Calculated properties

Q: What does DFT-PBE give for tetragonal ordered Ge0.5Si0.5O2 [#82]?
A: The conduction-band effective mass is 0.55 mₑ.